Relaxed structures from a DFT study of Ta on Ti's site at the prismatic ⟨a⟩ edge dislocation in Ti (P63/mmc)

They can include metastable forms and reference structures, such as a clean host or a free molecule. Learned potentials proposed many of the starting structures, and made any amorphous part.

The defect in the dipole's cell (TaTi647), relaxed in PBEsol with the first 420 atoms held:
648
Lattice="39.0903 0 0 1.3669 30.2865 0 0 0 9.1859" pbc="T T T"
Ti 23.411 1.481 0.001
Ti 20.424 1.571 0.001
Ti 2.349 1.72 0.001
Ti 17.387 1.731 0.001
Ti 5.351 1.794 0.001
Ti 8.366 1.8 0.001
Ti 11.387 1.804 0.001
Ti 14.396 1.802 0.001
Ti 24.913 3.932 0.001
Ti 27.893 3.876 0.001
Ti 21.937 4.013 0.001
Ti 36.849 3.979 0.001
Ti 0.764 4.079 0.001
Ti 18.945 4.115 0.001
Ti 3.854 4.269 0.001
Ti 6.862 4.295 0.001
Ti 9.87 4.295 0.001
Ti 12.877 4.305 0.001
Ti 15.878 4.289 0.001
Ti 26.432 6.398 0.001
Ti 29.382 6.362 0.001
Ti 32.337 6.375 0.001
Ti 35.302 6.436 0.001
Ti 23.477 6.478 0.001
Ti 38.282 6.525 0.001
Ti 2.228 6.642 0.002
Ti 20.506 6.574 0.001
Ti 17.483 6.685 0.001
Ti 5.391 6.898 0.001
Ti 8.375 6.884 0.002
Ti 11.351 6.891 0.001
Ti 14.333 6.92 0.001
Ti 27.943 8.894 0.002
Ti 30.827 8.877 0.002
Ti 33.71 8.913 0.002
Ti 25.071 8.961 0.001
Ti 36.578 9 0.001
Ti 22.211 9.059 0.001
Ti 39.423 9.109 0.001
Ti 19.377 9.171 0.001
Ti 3.113 9.296 0.001
Ti 16.602 9.344 0.001
Ti 5.839 9.607 0.001
Ti 8.523 9.632 0
Ti 11.192 9.638 0.001
Ti 13.875 9.627 0
Ti 29.385 11.42 0.002
Ti 32.224 11.43 0.001
Ti 26.554 11.479 0.002
Ti 35.054 11.508 0.001
Ti 23.729 11.575 0.001
Ti 37.869 11.627 0.001
Ti 20.923 11.703 0.001
Ti 1.561 11.802 0.001
Ti 18.141 11.864 0.001
Ti 4.327 12.024 0.001
Ti 15.372 12.058 0
Ti 7.117 12.158 0
Ti 9.85 12.176 0
Ti 12.583 12.172 0
Ti 25.189 14.102 0.001
Ti 22.401 14.231 0.001
Ti 19.621 14.385 0.001
Ti 2.85 14.49 0
Ti 16.836 14.532 0
Ti 5.649 14.619 0
Ti 14.035 14.642 0
Ti 8.451 14.713 0
Ti 11.234 14.721 0
Ti 23.858 16.759 0.001
Ti 21.082 16.904 0.001
Ti 18.288 17.035 0.001
Ti 15.478 17.134 0
Ti 7.008 17.199 0
Ti 12.66 17.216 0
Ti 9.834 17.254 0
Ti 22.557 19.407 0.001
Ti 19.756 19.527 0.001
Ti 16.933 19.626 0.001
Ti 8.393 19.742 0
Ti 14.098 19.705 0
Ti 11.25 19.751 0
Ti 21.252 21.999 0.001
Ti 18.423 22.095 0.001
Ti 6.919 22.209 0
Ti 9.806 22.24 0
Ti 12.693 22.23 0
Ti 15.567 22.177 0
Ti 17.145 24.63 0.001
Ti 20.098 24.551 0.001
Ti 8.299 24.703 0.001
Ti 11.252 24.716 0.001
Ti 14.201 24.69 0
Ti 21.702 26.948 0.001
Ti 6.763 27.138 0.001
Ti 15.732 27.129 0.001
Ti 18.709 27.059 0.001
Ti 9.754 27.17 0.001
Ti 12.748 27.167 0.001
Ti 23.264 29.322 0.001
Ti 20.234 29.476 0.001
Ti 5.241 29.573 0.001
Ti 8.236 29.614 0.001
Ti 11.249 29.623 0.001
Ti 14.257 29.614 0.001
Ti 17.243 29.571 0.001
Ti 21.884 0.766 2.297
Ti 18.854 0.921 2.297
Ti 3.864 1.004 2.298
Ti 6.856 1.041 2.298
Ti 9.875 1.048 2.298
Ti 12.889 1.037 2.298
Ti 15.872 0.995 2.297
Ti 26.385 3.129 2.298
Ti 23.403 3.187 2.298
Ti 20.412 3.292 2.297
Ti 38.373 3.281 2.298
Ti 2.346 3.454 2.298
Ti 5.339 3.489 2.298
Ti 8.357 3.471 2.298
Ti 11.383 3.473 2.298
Ti 14.395 3.491 2.297
Ti 17.376 3.454 2.297
Ti 24.949 5.619 2.298
Ti 27.9 5.572 2.298
Ti 30.854 5.567 2.298
Ti 33.814 5.604 2.298
Ti 22 5.694 2.297
Ti 36.776 5.669 2.298
Ti 0.678 5.772 2.298
Ti 19.022 5.796 2.297
Ti 3.771 5.925 2.298
Ti 6.843 5.861 2.298
Ti 9.865 5.852 2.298
Ti 12.887 5.869 2.298
Ti 15.95 5.94 2.297
Ti 29.377 8.042 2.298
Ti 23.627 8.146 2.298
Ti 26.494 8.072 2.298
Ti 32.266 8.056 2.298
Ti 35.148 8.111 2.298
Ti 20.787 8.239 2.297
Ti 38.002 8.199 2.298
Ti 1.756 8.311 2.298
Ti 7.156 8.42 2.299
Ti 9.861 8.409 2.297
Ti 12.566 8.43 2.298
Ti 17.958 8.35 2.297
Ti 4.507 8.522 2.297
Ti 15.214 8.545 2.297
Ti 27.948 10.547 2.298
Ti 30.805 10.533 2.298
Ti 25.107 10.613 2.298
Ti 33.66 10.571 2.298
Ti 22.278 10.708 2.297
Ti 36.501 10.655 2.298
Ti 19.467 10.822 2.297
Ti 39.325 10.765 2.298
Ti 3.027 10.933 2.298
Ti 8.491 11.031 2.296
Ti 11.216 11.036 2.297
Ti 16.682 10.976 2.297
Ti 5.783 11.106 2.297
Ti 13.925 11.126 2.296
Ti 26.55 13.103 2.298
Ti 23.738 13.198 2.298
Ti 20.94 13.322 2.297
Ti 1.539 13.408 2.297
Ti 18.159 13.468 2.297
Ti 4.312 13.583 2.297
Ti 15.382 13.616 2.296
Ti 7.101 13.678 2.296
Ti 9.845 13.676 2.296
Ti 12.59 13.691 2.296
Ti 25.184 15.696 2.298
Ti 22.398 15.835 2.297
Ti 19.62 15.993 2.297
Ti 16.836 16.133 2.297
Ti 5.642 16.208 2.297
Ti 14.029 16.231 2.296
Ti 8.444 16.283 2.297
Ti 11.225 16.29 2.296
Ti 21.103 18.517 2.297
Ti 18.306 18.656 2.297
Ti 6.988 18.82 2.297
Ti 12.653 18.835 2.297
Ti 15.484 18.76 2.297
Ti 9.82 18.866 2.297
Ti 19.839 21.173 2.297
Ti 16.987 21.277 2.297
Ti 8.358 21.395 2.297
Ti 11.242 21.402 2.297
Ti 14.12 21.357 2.297
Ti 21.61 23.662 2.297
Ti 15.668 23.847 2.297
Ti 18.626 23.76 2.297
Ti 6.816 23.886 2.297
Ti 9.772 23.919 2.297
Ti 12.721 23.905 2.297
Ti 20.179 26.227 2.297
Ti 17.201 26.312 2.297
Ti 8.265 26.399 2.297
Ti 11.247 26.414 2.297
Ti 14.226 26.38 2.297
Ti 21.695 28.668 2.297
Ti 6.75 28.849 2.297
Ti 15.731 28.833 2.297
Ti 18.706 28.764 2.297
Ti 9.744 28.885 2.297
Ti 12.745 28.879 2.297
Ti 23.411 1.481 4.594
Ti 20.424 1.571 4.594
Ti 2.349 1.72 4.594
Ti 17.387 1.73 4.594
Ti 5.351 1.794 4.594
Ti 8.366 1.8 4.594
Ti 11.387 1.803 4.594
Ti 14.396 1.802 4.594
Ti 24.913 3.932 4.594
Ti 27.893 3.875 4.594
Ti 21.937 4.013 4.594
Ti 36.849 3.979 4.594
Ti 0.764 4.079 4.594
Ti 18.945 4.115 4.594
Ti 3.854 4.269 4.594
Ti 6.862 4.295 4.594
Ti 9.87 4.295 4.594
Ti 12.877 4.305 4.594
Ti 15.878 4.289 4.594
Ti 26.432 6.398 4.594
Ti 29.382 6.362 4.594
Ti 32.337 6.375 4.594
Ti 35.302 6.436 4.594
Ti 23.477 6.478 4.594
Ti 38.282 6.525 4.594
Ti 2.228 6.642 4.595
Ti 20.506 6.574 4.594
Ti 17.483 6.685 4.594
Ti 5.39 6.898 4.594
Ti 8.375 6.884 4.595
Ti 11.351 6.89 4.594
Ti 14.332 6.92 4.594
Ti 27.943 8.894 4.594
Ti 30.827 8.877 4.595
Ti 33.71 8.913 4.595
Ti 25.071 8.961 4.594
Ti 36.578 9 4.594
Ti 22.211 9.059 4.594
Ti 39.423 9.109 4.594
Ti 19.377 9.171 4.594
Ti 3.113 9.296 4.594
Ti 16.602 9.344 4.594
Ti 5.839 9.607 4.594
Ti 8.523 9.632 4.593
Ti 11.192 9.638 4.594
Ti 13.875 9.628 4.593
Ti 29.385 11.419 4.595
Ti 32.224 11.43 4.594
Ti 26.554 11.479 4.594
Ti 35.054 11.508 4.594
Ti 23.729 11.575 4.594
Ti 37.869 11.626 4.594
Ti 20.923 11.703 4.594
Ti 1.561 11.802 4.594
Ti 18.142 11.864 4.594
Ti 4.327 12.024 4.593
Ti 15.372 12.058 4.593
Ti 7.117 12.158 4.593
Ti 9.85 12.176 4.593
Ti 12.583 12.172 4.593
Ti 25.189 14.102 4.594
Ti 22.401 14.23 4.594
Ti 19.621 14.385 4.594
Ti 2.85 14.49 4.593
Ti 16.836 14.532 4.593
Ti 5.649 14.619 4.593
Ti 14.035 14.642 4.593
Ti 8.451 14.714 4.593
Ti 11.234 14.721 4.593
Ti 23.858 16.759 4.594
Ti 21.082 16.904 4.594
Ti 18.288 17.035 4.594
Ti 15.478 17.134 4.593
Ti 7.008 17.199 4.593
Ti 12.66 17.216 4.593
Ti 9.834 17.254 4.593
Ti 22.557 19.407 4.594
Ti 19.756 19.527 4.594
Ti 16.933 19.626 4.593
Ti 8.393 19.742 4.593
Ti 14.098 19.705 4.593
Ti 11.25 19.751 4.593
Ti 21.252 21.999 4.594
Ti 18.423 22.095 4.593
Ti 6.919 22.209 4.593
Ti 9.806 22.24 4.593
Ti 12.693 22.23 4.593
Ti 15.567 22.177 4.593
Ti 17.145 24.63 4.593
Ti 20.098 24.551 4.594
Ti 8.299 24.703 4.593
Ti 11.252 24.716 4.593
Ti 14.201 24.69 4.593
Ti 21.702 26.948 4.594
Ti 6.763 27.138 4.594
Ti 15.732 27.129 4.594
Ti 18.709 27.059 4.594
Ti 9.754 27.17 4.594
Ti 12.748 27.167 4.594
Ti 23.264 29.322 4.594
Ti 20.234 29.476 4.594
Ti 5.241 29.573 4.594
Ti 8.236 29.614 4.594
Ti 11.249 29.623 4.594
Ti 14.257 29.615 4.594
Ti 17.243 29.571 4.594
Ti 21.884 0.766 6.89
Ti 18.854 0.92 6.89
Ti 3.864 1.004 6.89
Ti 6.856 1.041 6.891
Ti 9.875 1.048 6.891
Ti 12.889 1.037 6.89
Ti 15.872 0.995 6.89
Ti 26.385 3.129 6.891
Ti 23.403 3.187 6.89
Ti 20.412 3.292 6.89
Ti 38.373 3.281 6.891
Ti 2.346 3.454 6.891
Ti 5.339 3.489 6.891
Ti 8.357 3.471 6.891
Ti 11.383 3.473 6.891
Ti 14.395 3.491 6.89
Ti 17.376 3.454 6.89
Ti 24.949 5.619 6.891
Ti 27.901 5.572 6.891
Ti 30.854 5.567 6.891
Ti 33.814 5.604 6.891
Ti 22 5.694 6.89
Ti 36.776 5.669 6.891
Ti 0.678 5.773 6.891
Ti 19.022 5.796 6.89
Ti 3.771 5.925 6.891
Ti 6.843 5.861 6.89
Ti 9.865 5.852 6.891
Ti 12.887 5.869 6.891
Ti 15.95 5.94 6.89
Ti 29.377 8.042 6.891
Ti 23.627 8.146 6.891
Ti 26.494 8.072 6.891
Ti 32.266 8.056 6.891
Ti 35.148 8.111 6.891
Ti 20.787 8.239 6.89
Ti 38.002 8.199 6.891
Ti 1.756 8.311 6.891
Ti 7.156 8.42 6.893
Ti 9.861 8.409 6.89
Ti 12.566 8.43 6.89
Ti 17.958 8.35 6.89
Ti 4.507 8.522 6.89
Ti 15.214 8.545 6.89
Ti 27.948 10.547 6.891
Ti 30.805 10.533 6.891
Ti 25.107 10.613 6.891
Ti 33.66 10.571 6.891
Ti 22.278 10.708 6.89
Ti 36.501 10.655 6.891
Ti 19.467 10.822 6.89
Ti 39.325 10.765 6.891
Ti 3.027 10.933 6.891
Ti 8.491 11.031 6.889
Ti 11.216 11.037 6.89
Ti 16.682 10.977 6.89
Ti 5.783 11.106 6.89
Ti 13.925 11.126 6.889
Ti 26.55 13.103 6.891
Ti 23.738 13.198 6.891
Ti 20.94 13.322 6.89
Ti 1.539 13.408 6.89
Ti 18.159 13.468 6.89
Ti 4.312 13.583 6.89
Ti 15.382 13.616 6.889
Ti 7.101 13.678 6.889
Ti 9.845 13.676 6.89
Ti 12.59 13.691 6.889
Ti 25.184 15.696 6.891
Ti 22.398 15.835 6.89
Ti 19.62 15.993 6.89
Ti 16.835 16.133 6.89
Ti 5.642 16.209 6.89
Ti 14.029 16.231 6.89
Ti 8.444 16.283 6.89
Ti 11.226 16.29 6.89
Ti 21.103 18.517 6.89
Ti 18.306 18.656 6.89
Ti 6.988 18.82 6.89
Ti 12.653 18.835 6.89
Ti 15.484 18.76 6.89
Ti 9.82 18.866 6.89
Ti 19.839 21.173 6.89
Ti 16.987 21.277 6.89
Ti 8.358 21.395 6.89
Ti 11.242 21.402 6.89
Ti 14.12 21.357 6.89
Ti 21.61 23.662 6.89
Ti 15.668 23.847 6.89
Ti 18.626 23.76 6.89
Ti 6.816 23.886 6.89
Ti 9.772 23.919 6.89
Ti 12.721 23.905 6.89
Ti 20.179 26.227 6.89
Ti 17.201 26.312 6.89
Ti 8.265 26.399 6.89
Ti 11.247 26.414 6.89
Ti 14.226 26.38 6.89
Ti 21.695 28.668 6.89
Ti 6.75 28.849 6.89
Ti 15.731 28.832 6.89
Ti 18.706 28.764 6.89
Ti 9.744 28.885 6.89
Ti 12.745 28.879 6.89
Ti 26.39 1.419 0.001
Ti 29.386 1.386 0.002
Ti 32.386 1.408 0.001
Ti 35.375 1.464 0.001
Ti 38.378 1.552 0.001
Ti 30.875 3.867 0.001
Ti 33.861 3.909 0.001
Ti 27.993 14.013 0.002
Ti 30.79 13.973 0.001
Ti 33.585 14.032 0.001
Ti 36.385 14.143 0.001
Ti 39.161 14.313 0.001
Ti 26.633 16.626 0.002
Ti 29.411 16.569 0.001
Ti 32.147 16.579 0.002
Ti 34.922 16.655 0.001
Ti 37.691 16.822 0.003
Ti 1.383 16.984 0
Ti 4.191 17.101 0
Ti 28.067 19.149 0.003
Ti 30.77 19.23 0
Ti 33.475 19.168 0.002
Ti 25.329 19.261 0.001
Ti 36.204 19.304 0.006
Ti 2.712 19.584 0.001
Ti 5.546 19.678 0.001
Ti 26.775 21.734 0.001
Ti 24.06 21.888 0.001
Ti 29.416 21.854 0.002
Ti 37.475 21.92 0.006
Ti 1.205 22.042 0.002
Ti 4.049 22.138 0
Ti 26.206 24.34 0.001
Ti 29.256 24.412 0
Ti 32.292 24.412 0
Ti 35.351 24.355 0.004
Ti 23.086 24.453 0.001
Ti 2.378 24.58 0.001
Ti 5.342 24.655 0.001
Ti 24.739 26.789 0.001
Ti 27.731 26.783 0.002
Ti 30.756 26.801 0.004
Ti 33.795 26.787 -0.001
Ti 36.806 26.8 0.002
Ti 39.854 26.963 0.001
Ti 3.772 27.074 0.001
Ti 29.244 29.228 0.001
Ti 32.271 29.22 0
Ti 26.247 29.257 0.002
Ti 35.274 29.25 0.001
Ti 38.274 29.321 0.001
Ti 2.235 29.478 0.001
Ti 24.876 0.684 2.297
Ti 27.872 0.657 2.298
Ti 30.893 0.655 2.298
Ti 33.898 0.686 2.298
Ti 36.904 0.772 2.298
Ti 0.867 0.933 2.298
Ti 29.379 3.105 2.298
Ti 32.376 3.124 2.298
Ti 35.368 3.179 2.298
Ti 29.374 13.039 2.298
Ti 32.21 13.05 2.297
Ti 35.033 13.135 2.298
Ti 37.844 13.247 2.298
Ti 30.782 15.544 2.297
Ti 27.981 15.594 2.298
Ti 33.583 15.613 2.297
Ti 36.381 15.738 2.297
Ti 39.16 15.913 2.297
Ti 2.842 16.089 2.297
Ti 29.41 18.084 2.297
Ti 32.141 18.097 2.297
Ti 26.639 18.166 2.298
Ti 34.908 18.201 2.297
Ti 23.875 18.346 2.297
Ti 37.669 18.421 2.297
Ti 1.35 18.6 2.297
Ti 4.16 18.728 2.297
Ti 28.108 20.613 2.299
Ti 30.765 20.629 2.296
Ti 33.423 20.636 2.297
Ti 25.402 20.858 2.297
Ti 36.106 20.925 2.298
Ti 22.652 21.049 2.297
Ti 38.882 21.107 2.297
Ti 2.623 21.238 2.297
Ti 5.482 21.334 2.297
Ti 27.794 23.341 2.298
Ti 30.773 23.386 2.295
Ti 33.753 23.366 2.298
Ti 24.652 23.553 2.298
Ti 36.921 23.598 2.294
Ti 39.947 23.714 2.297
Ti 3.85 23.81 2.297
Ti 26.248 25.972 2.298
Ti 29.253 25.97 2.298
Ti 32.274 25.984 2.297
Ti 35.284 26.005 2.297
Ti 23.174 26.124 2.297
Ti 38.372 26.156 2.298
Ti 2.291 26.267 2.297
Ti 5.278 26.345 2.297
Ti 24.735 28.514 2.297
Ti 27.735 28.469 2.297
Ti 30.753 28.478 2.298
Ti 33.779 28.477 2.299
Ti 36.794 28.535 2.296
Ti 39.848 28.694 2.297
Ti 3.764 28.788 2.297
Ti 26.39 1.42 4.594
Ti 29.387 1.386 4.594
Ti 32.386 1.408 4.595
Ti 35.375 1.465 4.594
Ti 38.379 1.552 4.594
Ti 30.875 3.867 4.594
Ti 33.861 3.909 4.594
Ti 27.993 14.013 4.594
Ti 30.79 13.973 4.594
Ti 33.585 14.032 4.594
Ti 36.385 14.143 4.593
Ti 39.161 14.313 4.593
Ti 26.632 16.626 4.595
Ti 29.41 16.569 4.594
Ti 32.147 16.579 4.592
Ti 34.922 16.654 4.594
Ti 37.691 16.822 4.592
Ti 1.383 16.984 4.594
Ti 4.191 17.101 4.594
Ti 28.067 19.148 4.596
Ti 30.77 19.229 4.593
Ti 33.475 19.167 4.594
Ti 25.328 19.26 4.594
Ti 36.205 19.304 4.588
Ti 38.987 19.466 4.599
Ti 2.712 19.584 4.593
Ti 5.546 19.678 4.593
Ti 26.775 21.734 4.591
Ti 34.74 21.786 4.631
Ti 24.06 21.887 4.593
Ti 29.415 21.852 4.591
Ti 32.097 21.855 4.609
Ti 37.476 21.923 4.589
Ti 1.205 22.042 4.592
Ti 4.049 22.138 4.594
Ti 26.207 24.34 4.594
Ti 29.257 24.412 4.595
Ti 32.294 24.412 4.595
Ti 35.362 24.353 4.589
Ti 23.086 24.453 4.594
Ti 38.47 24.474 4.601
Ti 2.378 24.581 4.593
Ti 5.342 24.655 4.593
Ti 24.739 26.789 4.594
Ti 27.732 26.783 4.593
Ti 30.759 26.801 4.591
Ti 33.796 26.783 4.596
Ti 36.806 26.804 4.592
Ti 39.855 26.963 4.594
Ti 3.772 27.074 4.594
Ti 29.243 29.227 4.594
Ti 32.271 29.221 4.595
Ti 26.248 29.257 4.594
Ti 35.276 29.251 4.594
Ti 38.273 29.32 4.594
Ti 2.235 29.478 4.594
Ti 24.876 0.683 6.891
Ti 27.873 0.656 6.891
Ti 30.891 0.656 6.891
Ti 33.898 0.685 6.891
Ti 36.903 0.772 6.891
Ti 0.867 0.933 6.891
Ti 29.379 3.104 6.891
Ti 32.376 3.124 6.891
Ti 35.368 3.179 6.891
Ti 29.374 13.039 6.891
Ti 32.21 13.05 6.891
Ti 35.033 13.135 6.891
Ti 37.844 13.247 6.89
Ti 30.783 15.545 6.89
Ti 27.981 15.593 6.891
Ti 33.583 15.614 6.891
Ti 36.381 15.737 6.89
Ti 39.159 15.912 6.89
Ti 2.842 16.087 6.89
Ti 29.408 18.081 6.89
Ti 32.137 18.089 6.89
Ti 26.638 18.165 6.891
Ti 34.912 18.195 6.89
Ti 23.874 18.346 6.89
Ti 37.668 18.409 6.89
Ti 1.354 18.599 6.89
Ti 4.161 18.729 6.89
Ti 28.103 20.612 6.892
Ti 30.753 20.625 6.889
Ti 33.412 20.655 6.89
Ti 25.402 20.86 6.89
Ti 36.129 20.893 6.89
Ti 22.653 21.049 6.89
Ti 38.884 21.122 6.89
Ti 2.621 21.237 6.89
Ti 5.482 21.334 6.89
Ti 27.792 23.342 6.89
Ti 30.762 23.381 6.888
Ta 33.772 23.396 6.888
Ti 24.651 23.554 6.89
Ti 36.87 23.583 6.892
Ti 39.955 23.71 6.89
Ti 3.851 23.812 6.89
Ti 26.247 25.973 6.89
Ti 29.248 25.972 6.891
Ti 32.255 25.983 6.891
Ti 35.291 25.995 6.889
Ti 23.175 26.124 6.89
Ti 38.369 26.158 6.89
Ti 2.288 26.265 6.89
Ti 5.279 26.345 6.89
Ti 24.735 28.515 6.89
Ti 27.733 28.469 6.891
Ti 30.75 28.475 6.89
Ti 33.78 28.479 6.89
Ti 36.793 28.532 6.891
Ti 39.848 28.693 6.89
Ti 3.763 28.787 6.89
Ti 38.988 19.466 9.181
Ti 34.742 21.789 9.151
Ti 32.098 21.858 9.174
Ti 38.473 24.476 9.18
